We ran r²SCAN on a dilute Rh solute in Pt2Si in I4/mmm and found that its ΔH_sol(Rh on Pt site) is -1.27 eV, its heat of solution of rhodium on the platinum sublattice at the solubility limit is -0.06 eV, its change in supercell volume on replacing one platinum atom with rhodium is -1.9 Å³ and its Rh–vacancy binding energy for Rh on the Pt site is -0.14 eV.